Computed values

CeNiSb (F-43m, No. 216) by r2SCAN -> formation enthalpy -0.92 eV/atom